Calculated properties

SnAl₃Ga₂Sr₅ [P-6m2] | r²SCAN+SOC | density of states within about 0.4 eV of the Fermi energy: 0.329 states/eV per atom